Calculated properties

Compound	Symmetry	Functional	Formation energy per atom [eV atom⁻¹]
(S2Cl3)2(SO4)	C2	PBE+D3	-0.48
defect chalcopyrite CdAl2S4	I-4	HSE06	-1.12
TaHf<sub>3</sub>O<sub>4</sub>N<sub>3</sub>	R3m	HSE06	-2.37
Be<sub>3</sub>Re<sub>2</sub>B	P6<sub>3</sub>/mmc	PBE	-0.21